Experimentally, Lu5Si3 (P63/mcm) has a density of 8.884 g/cm³ (X-ray). r2SCAN meta-GGA gives Lu5Si3 [P63/mcm] a ρ of 8.95 g/cm³, an energy relative to competing phases of -70 meV per atom, a cohesive energy (E$_{coh}$) of 5.22 eV atom⁻¹ and a N(E$_{F}$) of 0.46 per eV per atom.

r²SCAN, from the Fermi surface predicts that Sr$_{3}$Ge$_{4}$O$_{12}$ [Im-3m] has a mean plasma energy ħω_p of 2.04 eV.

strained cells' levels (r²SCAN, without spin-orbit coupling) predicts that Ag$_{2}$MgSiSe$_{4}$ [Pc] (temperature: 600, bands: hse06, carriers: electrons, doping: 19) has a conduction-band deformation potential of 4.4 eV.

When YVO4 (I41/amd) is measured, the thermal conductivity is 7 W/(m K) (single crystal, along a, undoped, approximate literature average). Boltzmann equation in r²SCAN predicts that wakefieldite (YVO$_{4}$) has a fraction of the phonon thermal conductivity carried by interband tunneling at 300 K (r2SCAN BTE) of 4.99 %, a max/min LTC anisotropy at 300 K (DFT-r2SCAN + BTE) of 1.43, a 300 K lattice thermal conductivity (LTC) in the lowest-κ direction from r2SCAN Boltzmann transport calculations of 8.05 W m⁻¹ K⁻¹, a mean ratio of phonon line width to phonon frequency at 300 K (DFT-BTE, r2SCAN) of 1.93 %, an isotropic average of the lattice thermal conductivity tensor at 300 K (Boltzmann transport, r2SCAN meta-GGA) of 9.20 W m⁻¹ K⁻¹ and a r²SCAN κ$_{l}$,avg at T = 300 K and grain size d = 20 nm of 4.42 W m⁻¹ K⁻¹.

Experimentally, NaSb (P21/c) has a band gap of 0.8 eV (monoclinic, approximate). HSE06 hybrid DFT gives NaSb [P2$_{1}$/c] a computed bandgap of 0.91 eV.

r2SCAN meta-GGA gives the (123) surface of Fe5Co6Si [Immm] a work function Φ of 4.87 eV.

In the lab, BaMoO4 (I41/a) shows a formation enthalpy of -1548 kJ/mol. r²SCAN+U gives tetragonal BaMoO$_{4}$ an E$_{form}$ of -2.67 eV atom⁻¹.

an independent-particle absorption spectrum (r²SCAN+D4, shifted to HSE06's gap) gives Sb$_{2}$Te$_{2}$S [R-3m] a computed optical absorption edge minus bandgap of 0.37 eV, a double refraction for 589 nm light of 0.001 and an index of refraction at 589 nm of 5.59.

isotropic Eliashberg theory in r²SCAN gives CsCl-type RuAl (spin-orbit: if heavy) a T$_{c}$ from the isotropic Eliashberg equations using r2SCAN with any SOC correction applied of 0.2 K.

Boltzmann equation in r²SCAN+U predicts that AuVO$_{4}$ [P-1] has a coherence fraction κ$_{C}$/κ$_{L}$ at 300 K (r2SCAN+U, BTE) of 2.53 %, a lattice thermal conductivity anisotropy κ$_{max}$/κ$_{min}$ at 300 K (r2SCAN+U, BTE) of 3.25, a κ$_{lat}$ along the lowest-conductivity axis (T = 300 K, BTE, r²SCAN+U) of 4.03 W m⁻¹ K⁻¹, a r2SCAN+U average phonon linewidth-to-frequency ratio at 300 K of 1.8 % and a mean phonon thermal conductivity κ$_{ph}$ at 300 K calculated using r2SCAN with a Hubbard U correction of 9.70 W m⁻¹ K⁻¹.

Boltzmann equation in r²SCAN gives mullite-type Bi$_{2}$Al$_{4}$O$_{9}$ a fraction of the phonon thermal conductivity carried by interband tunneling at 300 K (r2SCAN BTE) of 5.66 %, a max/min LTC anisotropy at 300 K (DFT-r2SCAN + BTE) of 1.23, a r2SCAN phonon thermal conductivity κ$_{ph}$ in the direction of poorest heat conduction at 300 K of 7.70 W m⁻¹ K⁻¹, a mean ratio of phonon line width to phonon frequency at 300 K (DFT-BTE, r2SCAN) of 1.19 % and an isotropic average of the lattice thermal conductivity tensor at 300 K (Boltzmann transport, r2SCAN meta-GGA) of 8.77 W m⁻¹ K⁻¹.

derived from Eliashberg theory (on r²SCAN's linear response, with PBEsol's spin-orbit correction) gives In$_{3}$SbSe$_{2}$ [I4/mmm] a superconducting thermodynamic critical field B$_{c}$ at T = 0 K of 24 mT.

AMSET without the carriers' screening of phonons (r²SCAN's bands fitted to HSE06's, with spin-orbit coupling) predicts that Cu$_{2}$HgSiSeS$_{3}$ [Cm] has a relative contribution of polar optical phonons to electron scattering in the pure crystal at 600 K of 94 %, an n-type power factor anisotropy at 600 K (AMSET, best-axis peak over worst-axis value at the same doping) of 1.7, an AMSET-calculated best-axis power factor (PF) at 600 K, maximized over electron concentration of 5.4 μW/(cm K²), an electron conductivity σ$_{n}$ at 600 K (10¹⁹ electrons/cm³, AMSET) of 109 S/cm and an electron mobility at n = 10¹⁹ cm⁻³ and 600 K (AMSET) of 68 cm2/V·s.

r²SCAN, from the Fermi surface predicts that orthorhombic HoPdAl has a mean plasma energy ħω_p of 3.64 eV.

r2SCAN meta-GGA predicts that the (20-21) surface of ScFe6Ge6 [P6/mmm] has an E$_{surf}$ of 1.48 J/m².

r2SCAN meta-GGA gives HfZrN2 [P4/mmm] a r2SCAN electron-phonon resistivity at 300 K in the lowest-resistivity direction of 14.71 μΩ-cm.